1. Si(110), with one H on each top Si atom, etch step (*Si)(*SiH)2SiH + H2(g) → (*Si)(*SiH)SiH2 + *SiH2 (H2 breaking the Si-Si chain bond), 1.25 nm² cell: r2SCAN+rVV10 length of the new Si-H bond in the product (shorter of two) 1.48 Å, length of the new Si-H bond in the product (longer of two) 1.48 Å
2. hydroxylated α-cristobalite SiO₂(101) surface with a single-silanol density of 4.9 OH/nm², etch step (*NH)2(*O)SiF + H(g) → (*NH)(*O)SiHF + *NH• (H• breaking the Si-N back bond, from the Si side; NH in place of two of the site's O neighbours), 1.63 nm² supercell: r2SCAN+rVV10 (remark: the product is barely a minimum) new Si–H bond length in the product 1.47 angstrom
3. Si₀.₅Ge₀.₅(100)-(2×1), with one F on each dimer atom, etch step H(g) → H (on the site's own Si), with the surface's Ge-Si parted (the first reaction of H• near the Si-Ge dimer bond of (*Ge)2(*GeF)SiF), one Si at the site coordinated before the step to F at 1.59 Å and Ge at 2.38, 2.39 and 2.46 Å, 1.22 nm² simulation cell: r2SCAN+rVV10 (remark: its electronic state is in doubt; one random arrangement of the alloy) new Si–H bond length in the product 1.49 angstrom